First-principles data

Zr6Nb2O17 (#5) by r2SCAN → density 6.18 g/cm³, energy above competing phases 20 meV/atom, cohesive energy 7.30 eV/atom
LaWN3 (#15) by r2SCAN → density 7.30 g/cm³, energy above competing phases 37 meV/atom, cohesive energy 6.43 eV/atom
GdYFe2O6 (#26) by r2SCAN → density 6.65 g/cm³, energy above competing phases 1 meV/atom, cohesive energy 6.23 eV/atom
MgPtIn (#62) by r2SCAN → density 9.59 g/cm³, energy above competing phases 38 meV/atom, cohesive energy 3.92 eV/atom, states at Fermi level 0.33 per eV per atom
Ti3Co2In3 (#189) by r2SCAN → density 7.55 g/cm³, energy above competing phases 44 meV/atom, cohesive energy 4.12 eV/atom, states at Fermi level 0.50 per eV per atom
Cu2GeTe2S (#9) by r2SCAN+rVV10 → density 5.77 g/cm³, energy above competing phases 33 meV/atom, cohesive energy 3.59 eV/atom
ordered Hg0.5Cd0.5O (#12) by r2SCAN+rVV10 → density 9.49 g/cm³, energy above competing phases -14 meV/atom, cohesive energy 2.81 eV/atom
NiSbS (P213) by r2SCAN+rVV10 → density 6.85 g/cm³, energy above competing phases -25 meV/atom, cohesive energy 3.97 eV/atom, states at Fermi level 0.40 per eV per atom [experiment: density 6.65 g/cm³ (ullmannite, specific gravity of mineral)]
Hf5B6 (#65) by r2SCAN → density 11.97 g/cm³, energy above competing phases 17 meV/atom, cohesive energy 7.13 eV/atom, states at Fermi level 0.31 per eV per atom
NaCHN4·H2O (#51) by r2SCAN+rVV10 → density 1.82 g/cm³, energy above competing phases 197 meV/atom, cohesive energy 4.21 eV/atom
Ta2NiAs (#11) by r2SCAN → density 13.57 g/cm³, energy above competing phases 29 meV/atom, cohesive energy 6.32 eV/atom, states at Fermi level 0.47 per eV per atom
MgZnTeSe (#160) by r2SCAN → density 4.45 g/cm³, energy above competing phases 27 meV/atom, cohesive energy 2.99 eV/atom
Ti2AlN (P63/mmc) by r2SCAN → density 4.34 g/cm³, energy above competing phases -30 meV/atom, cohesive energy 5.73 eV/atom, states at Fermi level 0.46 per eV per atom [experiment: density 4.31 g/cm³ (H phase, 298 K, from X-ray lattice parameters)]
TaCoSi (#62) by r2SCAN+rVV10 → density 11.45 g/cm³, energy above competing phases -118 meV/atom, cohesive energy 6.74 eV/atom, states at Fermi level 0.22 per eV per atom
Sc4HfN4 (#87) by LDA → density 6.26 g/cm³, energy above competing phases 33 meV/atom, states at Fermi level 0.28 per eV per atom
GdTaRu2 (Fm-3m) by r2SCAN → density 12.85 g/cm³, energy above competing phases 122 meV/atom, cohesive energy 6.41 eV/atom, states at Fermi level 0.21 per eV per atom